Simulation summary

compound	space group	system	method	peak relaxation-time-normalized power factor at 600 K with S at least 100 μV K⁻¹ in absolute value [×10¹⁰ W/(m K² s)]
MgZnTe2	P3m1	electrons	r2SCAN + spin-orbit coupling	4.4